gaseous Y(NH2)(NEtMe)2, name: amidobis(ethylmethylamido)yttrium; r2SCAN-D4//ωB97X-D3(BJ) (remark: not checked against measurements); ionization energy without geometry relaxation: 6.65 eV; adiabatic ionization potential with rearrangement of the cation: 6.42 eV; electron affinity (adiabatic): 0.44 eV; E(neutral) − E(anion) at the anion's equilibrium geometry: 0.68 eV
oxygen-deficient ferroelectric o-phase ZrO2 (Pca2_1), uncompensated, O-site vacancy fraction 1.56%, clamped to the polar phase's (001) plane at 0% biaxial strain, in its own lowest orientation, Zr32O63 cell; HSE06 on r2SCAN+rVV10 geometries (remark: not checked against measurements); calculated E_gap (counting any defect levels): 2.32 eV
Al_6 cluster supported on a MoTe2 monolayer, lowest form found, unreacted with the surface; r2SCAN+rVV10 (remark: this method missed its lab check); Eb = [n E_adatom/slab − E_cluster/slab − (n − 1) E_slab]/n: 0.98 eV; adatom detachment energy (one atom, final state an isolated adatom): 2.03 eV; formation energy per atom with respect to bulk metal: 1.32 eV; mean adsorption energy per atom relative to free atoms (positive = exothermic): 2.42 eV; energy to split into supported clusters of 4 and 2 atoms: 2.73 eV; energy to split into supported clusters of 3 and 3 atoms: 3.18 eV
F_O in amorphous In-Zn oxide (In:Zn = 1:3), mean over sites; HSE06 (remark: a learned potential made the glass; not checked against measurements; some sites trap no further electrons; some of its traps are shallow in r2SCAN, and may ionise in a larger cell); (+1/-1) level's depth below the conduction band minimum: -1.33 eV
hydroxylated (101) face of α-cristobalite SiO2 with 4.9 OH nm⁻² present as single silanols, band of the bend of CH bonded to two C and O (mixed with the umbrella of CH3 bonded to C; 6 modes per cell) at the reacting site after the step O-H* + Hf(OiPr)4 → O-Hf(OiPr)3* + iPrOH, 1.6 nm² cell; r2SCAN+rVV10 (remark: such values missed their lab check in r2SCAN+rVV10; the product may have lower forms); harmonic vibrational frequency of the band's lowest mode: 1346 cm^-1; harmonic frequency ω of the band's highest-frequency mode: 1368 cm^-1; harmonic wavenumber ν̃ probed by a surface-normal electric field: 1355 cm^-1; harmonic wavenumber for an electric field parallel to the surface: 1360 cm^-1
W (Im-3m, cubic), ledge along [0-11] characteristic of vicinal planes tilted towards (100) from the (211) face, unreconstructed, one layer high, from the vicinal (311) surface with terraces 7.3 Å wide; r2SCAN+rVV10 on rescaled PBEsol geometries (remark: such dipoles came out smaller than the few measured ones); step-induced dipole moment μ per edge repeat (μ > 0 lowers the work function): 0.241 D
wurtzite AlN (P6_3mc, hexagonal), Mg–Zn defect pair (Mg_Al–Zn_Al), charge +1, spin 3/2, about C1 symmetry, nucleus: N with 3 Al at 1.88 to 1.92 Å and 1 Zn at 2.02 Å, 6.11 Å from the atom with the most spin; r2SCAN on HSE06 geometries (remark: the ground state is unsure; in a test radical the isotropic part was over 25% off the all-electron value); isotropic part of the nitrogen-14 hyperfine tensor: 7.24 MHz; nitrogen-14 anisotropic hyperfine parameter (A∥ − a)/2: 5.67 MHz
otherwise clean Si0.25Ge0.75(001)-2×1, loss peak (mostly the Si-H stretch of SiH bonded to three Ge) in the infrared difference spectrum (after less before, reacting groups only, field normal to the surface, 20 cm-1 line width) of the step H* + H* → H2(g) (at neighbouring atoms of two dimers in one row (Si-H and Si-H)), 2.5 nm² cell; r2SCAN+rVV10 (remark: the product may have lower forms); ω_harm: 2140 cm^-1